Compound, Case, Method, Remark, Result
SiO2 on Si0.75Ge0.25(001) strained to Si, "Si dangling bond (backed by two Si and one Ge, a centre of the Pb family) with added O near the interface, 0.9 Å into the Si0.75Ge0.25 from interface 1", DFT-HSE06, "one site in one model; the site was built around H, so may be tight; a lower structure may be missing; the passivant also bonds to other atoms; includes a wider rearrangement of the stack; its rebonding leaves an atom further out short of a bond; not checked against measurements", "passivation reaction energy Er (products minus reactants) using O2 molecules as the reference, with the Fermi level halfway between the Si0.75Ge0.25 band edges -4.70 eV; passivation reaction energy (negative if exothermic) from H2O, releasing H2 (Fermi level at mid-gap of Si0.75Ge0.25) -2.09 eV"
Si dangling bond (backed by three O) with added O near the interface of nitrided SiO2 on Si(001), "d_int = 5.9 Å (in a-SiO2, from interface #1)", DFT-r2SCAN, "one site in one model; the site was built around H, so may be tight; a lower structure may be missing; the passivant also bonds to other atoms; not checked against measurements", "reaction energy ΔE for passivation with a reservoir of O2 molecules (Fermi level in the middle of the silicon band gap, negative when exothermic) -3.88 eV; energy of passivation by H2O with release of H2 (exothermic if negative), Fermi level at mid-gap of silicon -1.40 eV"